Calculations on rhombohedral GeMgO6Ti2 [R3] with MACE-MPA-0 (machine-learned potential) (remark: doubtful: it includes the strain energy of another functional's geometry) yield an enthalpy of mixing ΔH_mix from the R-3 end members GeTiO3 and MgTiO3 of 99.31 meV/atom.